Calculated properties

Q: What does PET-MAD (a learned potential, unrelaxed) give for Si0.5Ge0.5 contacted by an amorphous Ti0.50(Si,Ge)0.50 film containing indium on germanium site 1 (adjacent to 3 Ti, 1 Ge and 3 Si, sample 21)?
A: The segregation energy from the bulk is -0.464 eV.

Task: estimate the PET-MAD (a learned potential, unrelaxed) result for silicon contacted by amorphous Ti0.50Si0.50 (wide sample 1) with P in place of Si at site 1 of plane 5 (4 neighboring Si atoms).
Answer: segregation energy from the bulk -0.0546 eV

Q: What does r²SCAN (VASP, relaxed, force limit: 0.01, spin orbit: False) give for Sb for Si in plane 5 (site 1, with 4 Si as neighbours) at a contact of amorphous Mo0.33Si0.67 on Si, sample 3?
A: The segregation energy from the bulk is -0.458 eV, the shift of the electron barrier is -1.22 eV and the volume added by the dopant is 8.52 Å³.

Task: estimate the HSE06 with spin–orbit coupling result for the Se impurity occupying Si site 12 in the amorphous Ti0.50Si0.50 contact film on Si (sample 24, neighbouring atoms: 5 Ti and 3 Si).
Answer: segregation energy from the bulk -1.33 eV and shift of the electron barrier 0.0182 eV

Task: estimate the r²SCAN (VASP, relaxed) result for B for Si in plane 4 (site 1, with 4 Si as neighbours) at a contact of amorphous Ti0.50Si0.50 on Si, sample 1.
Answer: segregation energy from the bulk -0.796 eV, shift of the electron barrier 0.561 eV and volume added by the dopant -12.5 Å³

Task: estimate the PET-MAD (a learned potential, unrelaxed) result for the As dopant occupying Si site 2 in layer 4 of an amorphous Ti0.62(Si,Ge)0.38 contact to Si0.5Ge0.5 (2 Ge and 2 Si nearest neighbors, sample 1).
Answer: segregation energy from the bulk -0.0412 eV

Task: estimate the r²SCAN (VASP, relaxed) result for As substituting for Si in plane 5 (site 1, 4 Si neighbors) at the a-Mo0.33Si0.67/Si interface, sample 1.
Answer: segregation energy from the bulk -0.314 eV, shift of the electron barrier -0.870 eV and volume added by the dopant 2.43 Å³

Q: What does PET-MAD (a learned potential, unrelaxed) give for P substituting for Ge in the film of an amorphous Ti0.50(Si,Ge)0.50 contact on Si0.5Ge0.5 (site 8, 6 Ti and 1 Ge neighbors, sample 6)?
A: The segregation energy from the bulk is -1.42 eV.